{"formula": "additional H atom in a-Ta50Si20N30", "case": "mean over configurations, highest saddle point along the easiest infinite (percolating) pathway", "xc": "r2SCAN", "remark": "a learned potential made the glass", "H–host nearest-neighbor distance [Å]": 1.72, "number of nearest neighbours of H": 2.7}